Computed values

| Crystal | Case | Theory | Remark | Result |
|---|---|---|---|---|
| P-4m2 GaAlAs$_{2}$ with 6.8×10²⁰ Zn atoms/cm³ occupying 6.25% of the Ga positions | ordered alloy, neutral dopants in a periodic supercell, undoped r2SCAN lattice parameters, without SOC | TASK on r2SCAN geometries | not checked against measurements | change in VBM energy due to doping, with the host atom cores as reference 0.092 eV; fraction of spectral weight preserved at the valence band edge 97 %; Zn share of the VB edge 2.4 %; host-core-aligned shift of the conduction band minimum (CBM) with doping 0.075 eV; Bloch character retained by the conduction band edge 91 %; Zn character at the bottom of the conduction band 0.4 % |
| 2H-MoSe$_{2}$ (space group P63/mmc) doped with 2.0×10²¹ cm⁻³ chlorine occupying 6.25% of the selenium sites | bulk layered crystal, periodic neutral dopants, undoped r2SCAN+rVV10 lattice, site symmetry 3m, no SOC | r2SCAN on r2SCAN+rVV10 geometries | not checked against measurements; another form is close in energy, and other methods may prefer it | change in VBM energy due to doping, with the host atom cores as reference -0.061 eV; fraction of spectral weight preserved at the valence band edge 97 %; Cl share of the VB edge 0.5 %; VBM spin splitting (minority − majority) 0.078 eV; host-core-aligned shift of the conduction band minimum (CBM) with doping -0.069 eV; Bloch character retained by the conduction band edge 74 % |
| Ge (Fd-3m) with V on 1.56% of the Ge sites (6.8×10²⁰ cm⁻³) | periodic array of neutral dopants, at the undoped r2SCAN lattice, no spin-orbit coupling, conduction band edge taken at L | HSE06 on r2SCAN geometries | not checked against measurements | change in VBM energy due to doping, with the host atom cores as reference -0.063 eV; fraction of spectral weight preserved at the valence band edge 86 %; V share of the VB edge 7.6 %; host-core-aligned shift of the conduction band minimum (CBM) with doping 0.080 eV; Bloch character retained by the conduction band edge 88 %; V character at the bottom of the conduction band 0.4 % |
| Zn$_{2}$SnO$_{4}$ (P$_{4122}$) with 12.5% of the Sn sites occupied by Si (1.5×10²¹ cm⁻³) | periodic charge-neutral doping, pristine r2SCAN lattice constants, SOC not included | HSE06 on r2SCAN geometries | not checked against measurements | change in VBM energy due to doping, with the host atom cores as reference 0.046 eV; fraction of spectral weight preserved at the valence band edge 95 %; Si share of the VB edge 0.0 %; host-core-aligned shift of the conduction band minimum (CBM) with doping 0.034 eV; Bloch character retained by the conduction band edge 99 %; Si character at the bottom of the conduction band 1.3 % |
| InAs (F-43m) with Ca on 1.56% of the In sites (2.8×10²⁰ cm⁻³) | periodic array of neutral dopants, at the undoped r2SCAN+rVV10 lattice, no spin-orbit coupling | r2SCAN | not checked against measurements | change in VBM energy due to doping, with the host atom cores as reference 0.013 eV; fraction of spectral weight preserved at the valence band edge 97 %; Ca share of the VB edge 1.1 %; host-core-aligned shift of the conduction band minimum (CBM) with doping 0.063 eV; Bloch character retained by the conduction band edge 95 %; Ca character at the bottom of the conduction band 0.1 % |
| Zn-doped InAlP$_{2}$ (P-4m2, 1.4×10²¹ cm⁻³, 12.5% of Al sites substituted) | ordered alloy, neutral dopants in a periodic supercell, undoped r2SCAN lattice parameters, without SOC | TASK on r2SCAN geometries | not checked against measurements | change in VBM energy due to doping, with the host atom cores as reference 0.145 eV; fraction of spectral weight preserved at the valence band edge 95 %; Zn share of the VB edge 2.8 %; host-core-aligned shift of the conduction band minimum (CBM) with doping 0.134 eV; Bloch character retained by the conduction band edge 98 %; Zn character at the bottom of the conduction band 1.7 % |
| R3m-phase InGaZnO$_{4}$ doped on the O site at Br/(Br + O) = 2.78 at.% (1.4×10²¹ Br atoms/cm³) | Ga and Zn each in their own layers, supercell of neutral dopants, m dopant site with 1 Ga and 3 Zn nearest neighbors, lattice constants from undoped r2SCAN, SOC not included | LAK on r2SCAN geometries | not checked against measurements | change in VBM energy due to doping, with the host atom cores as reference -0.173 eV; fraction of spectral weight preserved at the valence band edge 83 %; Br share of the VB edge 2.8 %; host-core-aligned shift of the conduction band minimum (CBM) with doping 0.006 eV; Bloch character retained by the conduction band edge 97 %; Br character at the bottom of the conduction band 0.8 % |
| α-Ga$_{2}$O$_{3}$ (R-3c) doped with Ge on 6.25% of the Ga sites (2.6×10²¹ cm⁻³) | periodic charge-neutral doping, pristine r2SCAN lattice constants, SOC not included | r2SCAN | not checked against measurements | change in VBM energy due to doping, with the host atom cores as reference -0.076 eV; fraction of spectral weight preserved at the valence band edge 97 %; Ge share of the VB edge 0.1 %; host-core-aligned shift of the conduction band minimum (CBM) with doping -0.271 eV; Bloch character retained by the conduction band edge 97 %; Ge character at the bottom of the conduction band 7.0 % |
| chlorine-doped GeO$_{2}$ in the rutile (P42/mnm) structure (Cl on 3.12% of O sites, 2.2×10²¹ Cl atoms per cm³) | periodic charge-neutral doping, pristine r2SCAN lattice constants, SOC not included | TASK on r2SCAN geometries | not checked against measurements | change in VBM energy due to doping, with the host atom cores as reference -0.017 eV; fraction of spectral weight preserved at the valence band edge 95 %; Cl share of the VB edge 3.8 %; host-core-aligned shift of the conduction band minimum (CBM) with doping -0.078 eV; Bloch character retained by the conduction band edge 97 %; Cl character at the bottom of the conduction band 2.0 % |
| Si-doped AlAs (F-43m, 6.25% of Al sites substituted, 1.4×10²¹ cm⁻³) | periodic charge-neutral doping, pristine r2SCAN lattice constants, SOC not included | LAK on r2SCAN geometries | not checked against measurements | change in VBM energy due to doping, with the host atom cores as reference -0.059 eV; fraction of spectral weight preserved at the valence band edge 98 %; Si share of the VB edge 0.8 %; host-core-aligned shift of the conduction band minimum (CBM) with doping -0.095 eV; Bloch character retained by the conduction band edge 98 %; Si character at the bottom of the conduction band 7.9 % |
| P-4m2 Si$_{3}$Ge with 7.5×10²⁰ Zn atoms/cm³ occupying 2.08% of the Si positions | ordered alloy, neutral dopant supercell, mm2 site bonded to 2 Si and 2 Ge, cell not relaxed after doping (undoped r2SCAN lattice), no spin-orbit | TASK on r2SCAN geometries | not checked against measurements; another form is close in energy, and other methods may prefer it | change in VBM energy due to doping, with the host atom cores as reference 0.259 eV; fraction of spectral weight preserved at the valence band edge 86 %; Zn share of the VB edge 5.7 %; host-core-aligned shift of the conduction band minimum (CBM) with doping 0.087 eV; Bloch character retained by the conduction band edge 97 %; Zn character at the bottom of the conduction band 0.9 % |
| tantalum-doped TiO$_{2}$ in the anatase (I41/amd) structure (Ta on 6.25% of Ti sites, 1.8×10²¹ Ta atoms per cm³) | periodic charge-neutral doping, pristine r2SCAN lattice constants, SOC not included | LAK on r2SCAN geometries | not checked against measurements | change in VBM energy due to doping, with the host atom cores as reference -0.121 eV; fraction of spectral weight preserved at the valence band edge 99 %; Ta share of the VB edge 0.2 %; host-core-aligned shift of the conduction band minimum (CBM) with doping 0.024 eV; Bloch character retained by the conduction band edge 99 %; Ta character at the bottom of the conduction band 3.1 % |
| P-4m2 GaAlAs$_{2}$ with 6.8×10²⁰ Si atoms/cm³ occupying 3.12% of the As positions | ordered alloy, neutral dopants in a periodic supercell, undoped r2SCAN lattice parameters, without SOC | r2SCAN | not checked against measurements | change in VBM energy due to doping, with the host atom cores as reference 0.119 eV; fraction of spectral weight preserved at the valence band edge 94 %; Si share of the VB edge 5.2 %; host-core-aligned shift of the conduction band minimum (CBM) with doping 0.057 eV; Bloch character retained by the conduction band edge 98 %; Si character at the bottom of the conduction band 0.4 % |
| cubic SrTiO3 (Pm-3m) with Ge on 6.25% of the Ti sites (1.0×10²¹ cm⁻³) | periodic array of neutral dopants, at the undoped r2SCAN lattice, no spin-orbit coupling | TASK on r2SCAN geometries | not checked against measurements | change in VBM energy due to doping, with the host atom cores as reference 0.012 eV; fraction of spectral weight preserved at the valence band edge 100 %; Ge share of the VB edge 0.0 %; host-core-aligned shift of the conduction band minimum (CBM) with doping 0.033 eV; Bloch character retained by the conduction band edge 79 %; Ge character at the bottom of the conduction band 0.0 % |
| In:CdS in the wurtzite (P6₃mc) phase at [In] = 1.2×10²¹ cm⁻³ (6.25% of the Cd sites) | neutral dopant repeated periodically, cell clamped at the dopant-free r2SCAN+rVV10 lattice, SO coupling ignored | r2SCAN | not checked against measurements | change in VBM energy due to doping, with the host atom cores as reference -0.047 eV; fraction of spectral weight preserved at the valence band edge 92 %; In share of the VB edge 0.2 %; host-core-aligned shift of the conduction band minimum (CBM) with doping -0.226 eV; Bloch character retained by the conduction band edge 91 %; In character at the bottom of the conduction band 15 % |
| CdTe (F-43m) with Li on 1.56% of the Cd sites (2.3×10²⁰ cm⁻³) | periodic array of neutral dopants, at the undoped r2SCAN+rVV10 lattice, no spin-orbit coupling | TASK on r2SCAN geometries | not checked against measurements | change in VBM energy due to doping, with the host atom cores as reference 0.019 eV; fraction of spectral weight preserved at the valence band edge 98 %; Li share of the VB edge 0.1 %; host-core-aligned shift of the conduction band minimum (CBM) with doping 0.045 eV; Bloch character retained by the conduction band edge 98 %; Li character at the bottom of the conduction band 0.1 % |